Calculations on the gas-phase insertion MoI4 + SiF2 → Mo(SiF2I)I3 with ωB97X-D3(BJ) yield a R_Mo–I (reacting bond in reactant 1) of 2.53 Å, a Mayer bond index for the Mo-I bond that reacts in the first reactant of 1.28 and a net charge on the Mo atom in reactant 1 by Hirshfeld partitioning of 0.34 e.

Calculations on the reaction HCOOH* → CHOH* + O* on Rh(111) precovered with 1.9 (Cp) per nm² (1.57 nm² cell) with optB88-vdW//rev-vdW-DF2 (remark: the same calculation in rev-vdW-DF2 missed its lab check on clean surfaces' barriers) yield an E_a,rev (from separately adsorbed products) of 0.74 eV.

With r2SCAN, we obtain for a Li-for-Zn substitution complexed with an In-for-Zn substitution in zinc blende ZnSe (F4̄3m, no. 216) (charge 0, Cs symmetry, local vibrational mode: the highest of 3) a harmonic frequency of 403 cm⁻¹, a harmonic frequency calculated in the 64-atom host supercell with one k-point of 405 cm⁻¹ and a harmonic frequency with ⁶Li replacing ⁷Li at the defect's Li site of 434 cm⁻¹.

With r2SCAN, we obtain for a Zn atom (bonded to 4 O; 3.24 Å from the defect) at an O vacancy with one H 2.1 Å away (charge -1; as H on metal; the missing O was bonded to 2 Ga and 1 Zn; the metals nearest to the vacant site are Ga at 1.4 Å, Ga at 1.4 Å, Zn at 2.1 Å, In at 3.1 Å and Zn at 3.1 Å) in amorphous indium gallium zinc oxide with an atomic ratio of In:Ga:Zn = 1:1:2 (remark: not checked against measurements; a learned potential made the glass; metals trap two of the electrons, and in HSE06 such forms are almost never as stable as charge +1; without the cell's charged background, about 0.2 eV higher per unit of positive charge; with the core hole its sign may differ) an initial-state contribution to the Zn 1s binding energy shift from the average over Zn atoms in the defect-free film of -0.30 eV and an initial-state chemical shift of the Zn 1s XPS binding energy from the same atom's defect-free value of 0.15 eV.

Calculations on interstitial O near the interface of SiO2 on Si0.75Ge0.25(001) strained to Si (0.8 Å into the Si0.75Ge0.25 from interface 2, bonded to 2 Si at charge 0, bonded to 2 Si at charge -2) with HSE06 (remark: one site in one model; one charge is only metastable; its rebonding leaves an atom further out short of a bond; this method missed its lab check) yield an ε(0/-2) − E_VBM, a-SiO₂ of 6.76 eV and a trap depth below the conduction band of amorphous SiO₂, 0/-2 transition of 0.71 eV.

With r2SCAN, we obtain for an interstitial H atom complexed with a Sr-for-La substitution in hexagonal lanthanum sesquioxide (P3̄m1, no. 164) (charge 0, atom: O with 3 La at 2.34 to 2.42 Å and 1 Sr at 2.44 Å, 2.4 Å from the defect) a ground-state partial charge on oxygen from Bader analysis of -1.38 e and a shift in the QTAIM atomic charge of O from its value in the defect-free crystal of -0.02 e.

Calculations on an O atom (bonded to 1 In, 1 Ga and 1 Zn; to 1 In, 1 Ga and 2 Zn without the defect; 3.68 Å from the defect) at interstitial H (charge +1; as a hydroxyl; nearest metals Ga at 2.5 Å, In at 2.6 Å, Ga at 2.6 Å, In at 2.7 Å and In at 2.8 Å) in amorphous indium gallium zinc oxide with an atomic ratio of In:Ga:Zn = 3:2:1 with LAK on r²SCAN geometries (remark: such values missed their lab check; a learned potential made the glass) yield a ¹⁷O quadrupole coupling constant (C_Q) of 4.08 MHz.

Calculations on the H₂O + Zn(OH)(SH)(H₂O)₂ reaction yielding H₂S + Zn(OH)₂(H₂O)₂ in water (solutes in molecular (undissociated) form, 1 M in pure water, implicit solvation only) with LC-ωPBE-D3(BJ)/SMD//B3LYP-D4 (remark: checked against only a few measurements) yield a change in Gibbs energy on reaction at 25 °C of 49.7 kJ/mol.

Calculations on a wurtzite-phase Al₀.₇₅Y₀.₂₅N (0001) layer between two grounded N-terminated ZrN (111) contacts (film thickness 8 cation layers, ordered zigzag chains of the minor cation, B1-ZrN constrained to the film's in-plane lattice, one domain) with r²SCAN+rVV10 (remark: not checked against measurements; an electrode reconstructed; an interface reacted) yield an out-of-plane polarisation at the film centre normalised to the bulk value of 97 %.

With PBE0-D3(BJ)//ωB97X-D3(BJ), we obtain for the gas-phase ion-pair formation e⁻ + SeH(OSiMe3) → SeH⁻ + OSiMe3⁺ (rearranged) + e⁻ (remark: not checked against measurements) a reaction threshold energy from thermochemistry at 0 K of 6.54 eV.

Calculations on the aqueous conversion of [NiF4(H2O)2]⁻ (octahedral, doublet) to [NiF4(H2O)]⁻ (square pyramidal, doublet) (reaction balanced with liquid water) with PBE0-D3(BJ)/SMD//B3LYP-D4 with no outer waters (remark: not checked against measurements) yield a ΔG°(25 °C) of 7.8 kJ/mol.

With r2SCAN, we obtain for Ti diffusion along the coincidence interface of Mo(110) with Ti-terminated TiN(111) (14:13 surface unit cells, twist angle 0.8°, in-plane strain in TiN of 0.2% and -2.7%) (remark: this method missed its lab check; an idealized interface) a relative energy of substitutional Ti, referenced to the most stable Ti state there of 0.00 eV and a relative stability of the Ti_Mo–V_Mo pair (energy above the most stable Ti state there) of 2.88 eV.

With ωB97M-V//r²SCAN+rVV10, we obtain for the reaction Cu* + Cl* + CF3COOH(g) → Cu(CF3COO)* + HCl(g) at a top Cu atom (originally bonded to 3 Cl) on CuCl(110) facet (in-plane supercell area: 1.60 nm2) (remark: not checked against measurements; the whole slab distorted, so it may not be the real surface) a ligand-uptake reaction energy of 0.87 eV.

With ωB97M-V/SMD//B3LYP-D4, we obtain for the breaking of the Zr-O bond in a cluster model of ZrO₂, Zr(OH)₃-OZr(OH)₃, on reaction with HF in the aqueous phase (1 further explicit water, [etchant] = 1 M, path with the metal binding the incoming group first) (remark: this method missed its lab check; includes the metal's uptake of water; the metal may hold too few waters; forms with a further bridge, which can be much lower, were left out) a ΔG(separated reactants → reactant complex) at 25 °C of -16.0 kJ/mol, a Gibbs free energy of the first transition state (Zr-F bond formation and H transfer) relative to the separated reactants at 25 °C of -11.1 kJ/mol, a ΔG(INT1) at 25 °C relative to separated reactants (scissile bond intact, incoming non-water ligand coordinated to the metal) of -78.6 kJ/mol, a TS2 free energy referenced to the free reactants (H-transfer step, T = 25 °C) of -23.3 kJ/mol, a free energy of intermediate 2, with the bond unbroken and a new non-aqua ligand on the metal centre, relative to the isolated reactants at 25 °C of -71.3 kJ/mol and a relative Gibbs energy of the post-reaction complex (25 °C, separated reactants as zero) of -31.5 kJ/mol.

Calculations on defect-free fcc Cu ((221) planes pulled apart along their normal at 0 K, in-plane lattice constrained, no shear, smallest repeat cell with slip ruled out, positive for tension) with RPBE yield a tensile stress at 18% strain of 16.9 GPa, a tensile stress at 21% strain of 17.3 GPa, a tensile stress at 24% strain of 17.5 GPa, a tensile stress at 24.75% strain of 17.5 GPa, a tensile stress at 25.5% strain of 17.5 GPa and a tensile stress at 27% strain of 17.4 GPa.

Calculations on an N atom (in C2H8N, which has no bond to the surface; bonded to 2 H and 2 C; donating 2 H bonds to O) of reacted HNMe2 (turned into C2H8N (with H from the slab, with no bond to the surface)) on anatase TiO₂(001) hydroxylated to 4.7 terminal OH groups/nm² (surface coverage 0.78 nm⁻²) with PBEsol ΔSCF on r²SCAN+rVV10 geometries (remark: the real surface's full reconstruction is left out; other products may be lower) yield a N 1s core-level binding energy (CLBE, from the surface's pre-adsorption vacuum level, aligned to one measured peak) of 407.10 eV.